Computed values

Q: What does r²SCAN+rVV10 give for Ga2(SO4)(TeO3)(OH)2 (P21/m, monoclinic)?
A: The elastic stiffness constant C44 is 17.6 GPa, the elastic stiffness constant C55 is 29.5 GPa, the elastic stiffness constant C66 is 42.2 GPa, the elastic stiffness constant C15 is -14.5 GPa, the elastic stiffness constant C25 is -5.1 GPa and the elastic stiffness constant C35 is -22.4 GPa.

Task: estimate the r2SCAN result for La6CoIr2Pt (R3).
Answer: elastic stiffness constant C15 -2.8 GPa